First-principles data

Formula & Space group & Functional & Calculated band gap [eV] \\
\hline
Zn$_2$Mg$_2$SO$_3$ & Cm & GW (G₀W₀@PBE) & 2.47 \\
Pd$_3$IrSc$_4$ & P4/mmm & HSE06 hybrid DFT & 0.00 \\